DFT results

[RPBE at r2SCAN's lattice] 4H-CSi (P63mc, hexagonal), nearest-neighbor v_Si–H_i pair, polytype 4H, total charge Q = -3, local symmetry Cs (remark: further local modes may be missing): hydrogen–carbon bond distance in the defect center = 1.107 Å